First-principles data

* Sc2InAlN4 (Pmmm), at 10 GPa: PBEsol maximum distance from Sc to its first-shell neighbors 2.206 Å, ΔV/V -4.271 %
* monoclinic InN$_{7}$Sc$_{4}$Y$_{2}$ (Cm), uniaxial [100] strain of -1.5%: LDA maximum distance from Sc to its first-shell neighbors 2.306 Å, average lateral strain 0.377 %
* orthorhombic Sb$_{4}$ScY (Amm2), -3.6% biaxial strain parallel to (100): PBE maximum distance from Sc to its first-shell neighbors 3.242 Å
* orthorhombic HfO$_{6}$Sc$_{2}$Sr (Imm2), under 8 GPa pressure: PBEsol maximum distance from Sc to its first-shell neighbors 2.203 Å, ΔV/V -4.856 %
* YScAlN3 (Imm2): r2SCAN maximum distance from Sc to its first-shell neighbors 2.337 Å
* orthorhombic lanthanum scandate, -1% biaxial strain parallel to (001): PBEsol maximum distance from Sc to its first-shell neighbors 2.099 Å, lattice strain perpendicular to the (001) planes 0.845 %
* monoclinic La$_{3}$N$_{5}$Sc$_{2}$ (C2/m), +1.5% biaxial strain parallel to (001): PBEsol maximum distance from Sc to its first-shell neighbors 2.626 Å, lattice strain perpendicular to the (001) planes -0.974 %
* monoclinic ordered Sc$_{0.75}$In$_{0.25}$N (C2/m), -1.5% biaxial strain parallel to (001): PBEsol maximum distance from Sc to its first-shell neighbors 2.283 Å, lattice strain perpendicular to the (001) planes 0.829 %
* monoclinic ordered Sc$_{0.6}$Ga$_{0.4}$N (C2/m), -1.5% biaxial strain parallel to (100): PBEsol maximum distance from Sc to its first-shell neighbors 2.254 Å, lattice strain perpendicular to the (100) planes 0.984 %
* orthorhombic AlInN$_{3}$Sc (Imm2), uniaxial [100] strain of -0.5%: PBE maximum distance from Sc to its first-shell neighbors 2.320 Å, average lateral strain 0.112 %
* perovskite gadolinium scandate, -1.5% biaxial strain parallel to (001): PBE maximum distance from Sc to its first-shell neighbors 2.114 Å, lattice strain perpendicular to the (001) planes 1.218 %
* orthorhombic O$_{7}$Sc$_{3}$Ta (C222$_{1}$), -0.8% biaxial strain parallel to (010): PBEsol maximum distance from Sc to its first-shell neighbors 2.339 Å, lattice strain perpendicular to the (010) planes 0.446 %
* ScInN2 (C2/m), +1.6% uniaxial strain along [001]: PBE maximum distance from Sc to its first-shell neighbors 2.353 Å, average lateral strain -0.367 %
* monoclinic ordered ScAl$_{0.5}$Ga$_{0.5}$O$_{3}$ (Cm), under 8 GPa pressure: PBEsol maximum distance from Sc to its first-shell neighbors 2.194 Å, ΔV/V -4.601 %
* monoclinic AlN$_{4}$Sc$_{2}$Y (C2), -0.75% biaxial strain parallel to (100): PBEsol maximum distance from Sc to its first-shell neighbors 2.311 Å, lattice strain perpendicular to the (100) planes 0.353 %
* monoclinic ordered Sc$_{0.25}$Ga$_{0.25}$Al$_{0.5}$N (Cm), uniaxial [010] strain of -4.5%: PBEsol maximum distance from Sc to its first-shell neighbors 2.079 Å, average lateral strain 1.183 %
* orthorhombic GeSc$_{2}$SeTe$_{3}$ (Imm2), -0.75% biaxial strain parallel to (100): PBEsol maximum distance from Sc to its first-shell neighbors 2.943 Å, lattice strain perpendicular to the (100) planes 0.144 %
* orthorhombic N$_{5}$Sc$_{4}$Y (Immm), -1.6% biaxial strain parallel to (001): r2SCAN maximum distance from Sc to its first-shell neighbors 2.328 Å, lattice strain perpendicular to the (001) planes 0.780 %
* orthorhombic Al$_{2}$LaO$_{6}$Sc (Imm2), +3% biaxial strain parallel to (010): PBEsol maximum distance from Sc to its first-shell neighbors 2.229 Å, lattice strain perpendicular to the (010) planes -2.172 %
* monoclinic scandium aluminate (C2/m), -0.8% biaxial strain parallel to (001): PBEsol maximum distance from Sc to its first-shell neighbors 2.162 Å, lattice strain perpendicular to the (001) planes 0.503 %
* monoclinic O$_{7}$ScSi$_{2}$Y (C2), -1% biaxial strain parallel to (001): PBE maximum distance from Sc to its first-shell neighbors 2.167 Å, lattice strain perpendicular to the (001) planes 1.043 %
* monoclinic AlInN$_{6}$Sc$_{4}$ (C2/m), uniaxial [001] strain of +2%: PBE maximum distance from Sc to its first-shell neighbors 2.359 Å, average lateral strain -0.405 %
* monoclinic InO$_{7}$ScSi$_{2}$ (C2), under 3 GPa pressure: PBEsol maximum distance from Sc to its first-shell neighbors 2.146 Å, ΔV/V -1.790 %
* orthorhombic O$_{6}$Pb$_{2}$ScTa (Amm2), +4.5% biaxial strain parallel to (100): PBE maximum distance from Sc to its first-shell neighbors 2.339 Å, lattice strain perpendicular to the (100) planes -2.929 %
* thortveitite (scandium disilicate), +2% biaxial strain parallel to (001): PBE maximum distance from Sc to its first-shell neighbors 2.247 Å, lattice strain perpendicular to the (001) planes -1.967 %
* monoclinic AlGa$_{2}$N$_{6}$Sc$_{3}$ (Cm), +1.6% biaxial strain parallel to (100): PBE maximum distance from Sc to its first-shell neighbors 2.149 Å, lattice strain perpendicular to the (100) planes -1.077 %
* orthorhombic ordered Sc$_{0.75}$Al$_{0.25}$N (Cmmm), uniaxial [001] strain of +2%: LDA maximum distance from Sc to its first-shell neighbors 2.240 Å, average lateral strain -0.409 %
* monoclinic ordered Sc$_{0.875}$In$_{0.125}$N (C2/m), uniaxial [010] strain of +2.25%: PBE maximum distance from Sc to its first-shell neighbors 2.322 Å, average lateral strain -0.509 %
* orthorhombic scandium tantalate (Cmc2$_{1}$), under 5 GPa pressure: r2SCAN maximum distance from Sc to its first-shell neighbors 2.475 Å, ΔV/V -4.219 %
* orthorhombic Ge$_{4}$ScTa (F222), uniaxial [100] strain of -0.8%: PBE maximum distance from Sc to its first-shell neighbors 3.000 Å, average lateral strain 0.142 %
* monoclinic Al$_{4}$N$_{6}$ScY (Cm), -0.75% biaxial strain parallel to (001): r2SCAN maximum distance from Sc to its first-shell neighbors 2.259 Å, lattice strain perpendicular to the (001) planes 1.792 %
* monoclinic AlN$_{8}$Sc$_{6}$Y (C2/m), uniaxial [001] strain of -0.8%: PBE maximum distance from Sc to its first-shell neighbors 2.311 Å, average lateral strain 0.213 %